{"compound": "initially bare rutile SnO2(110), after replacing 7.0 O per nm² by 2 F each", "system": "reaction O(surface) + 2 HF(g) → 2 F(surface) + H2O(g), 1.29 nm² cell", "method": "RPBE//r2SCAN+rVV10", "remark": "not checked against measurements; a rebuilt layer, which a real surface needn't reach; sensitive to the slab's thickness", "average reaction energy from zero to this coverage [eV]": -0.90, "mean energy change of the reaction on going from 4.7 nm⁻² to this coverage [eV]": -0.34}
{"compound": "bare buckled-dimer Si(100), p(2×2) cell, following iodine adsorption to 3.4 × 10¹⁴ cm⁻²", "system": "reaction 1/2 I2(g) → I(surface), 1.18 nm² slab cell", "method": "(RPA+rSE)@PBEsol//r2SCAN+rVV10", "remark": "r2SCAN+rVV10 missed its lab check on metals", "average reaction energy from zero to this coverage [eV]": -1.96}
{"compound": "initially clean Nb(110) after adsorption of 3.3 O atoms per nm²", "system": "reaction H2O(g) → O(surface) + H2(g), 0.92 nm² slab cell", "method": "r2SCAN+rVV10", "remark": "this method missed its lab check", "average reaction energy from zero to this coverage [eV]": -2.78}
{"compound": "initially bare Si0.5Ge0.5(100)-p(2×2) with buckled dimers after adsorption of 19.6 O per nm²", "system": "reaction H2O(g) → O(surface) + H2(g), 1.23 nm² slab cell", "method": "rev-vdW-DF2//r2SCAN+rVV10", "remark": "r2SCAN+rVV10 missed its lab check on metals; a rebuilt layer, which a real surface needn't reach; one random arrangement of the alloy", "average reaction energy from zero to this coverage [eV]": -1.48}
{"compound": "germanium (100)-(2×1) with a single chlorine on each dimer atom, after 1.6 Cl per nm² are replaced by fluorine", "system": "reaction Cl(surface) + HF(g) → F(surface) + HCl(g), 1.28 nm² slab cell", "method": "RPBE//r2SCAN+rVV10", "remark": "r2SCAN+rVV10 missed its lab check on metals", "average reaction energy from zero to this coverage [eV]": 0.25, "mean energy change of the reaction on going from 0.8 nm⁻² to this coverage [eV]": 0.22}
{"compound": "hydroxylated m-ZrO2(001) (7.5 bridging OH nm⁻²) after exchange of 1.9 OH nm⁻² for Br", "system": "reaction OH(surface) + HBr(g) → Br(surface) + H2O(g), 1.07 nm² slab cell", "method": "RPA@PBEsol//r2SCAN+rVV10", "remark": "not checked against measurements", "average reaction energy from zero to this coverage [eV]": 0.00}
{"compound": "HCl-loaded (4.1 per nm²) GaN(10-10) with one NH2 bound to each top Ga and one H bound to each top N", "system": "reaction HCl(g) → HCl(surface, split or whole), 0.99 nm² slab cell", "method": "r2SCAN+rVV10", "remark": "not checked against measurements", "average reaction energy from zero to this coverage [eV]": -1.75, "mean energy change of the reaction on going from 2.0 nm⁻² to this coverage [eV]": -1.73}
{"compound": "initially clean Ag(111) after adsorption of 6.9 H atoms per nm²", "system": "reaction H(g) → H(surface), 0.86 nm² slab cell", "method": "r2SCAN+rVV10", "remark": "this method missed its lab check", "average reaction energy from zero to this coverage [eV]": -2.26}